First-principles data

Task: estimate the VASP (LDA) result for the junction formed by annealing 20 nm of Si containing 5×10²⁰ cm⁻³ P over a background doping of 1×10¹⁸ cm⁻³ B for 0.002 s at 1250 °C.
Answer: junction shift due to drive-in 7.54 nm, sheet resistance 219 Ω/sq, profile abruptness at Xj 0.981 nm/decade and electrically active surface concentration 39.6 10¹⁹ cm⁻³